Calculated properties

HSE06 run on B4C (Cm), P on C's site, on the 2a site with 6 B neighbours at a mean 1.74 Å finished: distance between P and its nearest neighbor B in the +1 charge state = 1.82 Å, off-centre displacement of the P atom at charge +1 = 0.13 Å, distance between P and its nearest neighbor B in the -1 charge state = 1.80 Å, off-centre displacement of the P atom at charge -1 = 0.52 Å
DD-RSH-CAM run on hexagonal boron nitride, phosphorus substitutional on nitrogen (P_N) finished: distance between P and its nearest neighbor B in the -2 charge state = 1.85 Å, off-centre displacement of the P atom at charge -2 = 1.22 Å